Simulation summary

formula  symmetry  case  method  γ$_{surf}$ [J/m2]
PrAgZn  Imm2  (011) surface  r²SCAN  0.87